Compound, Space group, Theory, Remark, Optical dielectric constant, Refr. index, Birefringence magnitude, Reflectance R (hν < E_g), Electronic part of the polarisability (α_el) [Å³ per formula unit], Highest infrared-active longitudinal optical mode frequency [cm^-1]
V4CaO8, "C2/m, No. 12", r2SCAN+U and HSE06, has imaginary modes, 4.54, 2.13, 0.714, 0.131, 21.3, 764